Calculated properties

amorphous InGaZnO4, O atom (bonded to 1 In and 2 Ga at 1.88 to 2.08 Å), defect-free, quenched sample 3 by r2SCAN with semicore states (remark: such values missed their lab check; a learned potential made the glass) -> ¹⁷O C_Q 3.03 MHz